Computed values

In8P4As3Sb (space group P3m1), neutral native In interstitial (In_i), 48-atom supercell, elemental reference states
functional: PBEsol
energy of formation: 1.7 eV